Formula, Case, Method, Remark, Result
Al/Cu-terminated η2-CuAl(001) slab (axes b < c < a) with adsorbed N(CH3)2, 1.23 nm² cell, r²SCAN+rVV10//rev-vdW-DF2, not checked against measurements; the surface itself rearranges, "mean formation energy per adsorbate (2.4 per nm², against CH4(g), NH3(g) and H2(g)) 1.04 eV; mean formation energy per adsorbate (3.2 per nm², against CH4(g), NH3(g) and H2(g)) 1.13 eV; mean formation energy per adsorbate (4.1 per nm², against CH4(g), NH3(g) and H2(g)) 1.22 eV; mean formation energy per adsorbate (4.9 per nm², against CH4(g), NH3(g) and H2(g)) 1.29 eV"
an adlayer of atomic Ni on Al-terminated Ni2Al3(10-11), 1.21 nm² cell, rev-vdW-DF2, not checked against measurements; lies above a mixture of thinner and denser layers in rev-vdW-DF2, "mean formation energy per adsorbate (14.9 per nm², against Ni(s)) -0.07 eV; mean formation energy per adsorbate (16.5 per nm², against Ni(s)) -0.04 eV"
CH3O adsorbed on Co/Si-terminated CoSi2(110), 1.21 nm² cell, r²SCAN+rVV10//rev-vdW-DF2, "not checked against measurements; the surface itself rearranges; at best metastable in rev-vdW-DF2; may be far too high, as forms that rebuild the surface were set aside", "mean formation energy per adsorbate (13.2 per nm², against CH4(g), H2O(g) and H2(g)) 0.92 eV"
adlayer of MoCp on Si-terminated Mo5Si3(110), 1.01 nm² cell, optB88-vdW//rev-vdW-DF2, not checked against measurements, "mean formation energy per adsorbate (1.0 per nm², against Mo(s), CH4(g) and H2(g)) 4.22 eV; mean formation energy per adsorbate (2.0 per nm², against Mo(s), CH4(g) and H2(g)) 4.29 eV; mean formation energy per adsorbate (3.0 per nm², against Mo(s), CH4(g) and H2(g)) 4.42 eV; mean formation energy per adsorbate (4.0 per nm², against Mo(s), CH4(g) and H2(g)) 4.84 eV"
adsorbed layer of P atoms on Al-terminated NiAl(100), 1.0 nm² cell, r²SCAN+rVV10//rev-vdW-DF2, not checked against measurements, "mean formation energy per adsorbate (14.1 per nm², against PH3(g) and H2(g)) -0.60 eV"
an adlayer of OH on Al-terminated D023-ZrAl3(110), 1.47 nm² cell, optB88-vdW//rev-vdW-DF2, not checked against measurements; the surface itself rearranges; lies above a mixture of thinner and denser layers in rev-vdW-DF2, "mean formation energy per adsorbate (8.2 per nm², against H2O(g) and H2(g)) -1.58 eV"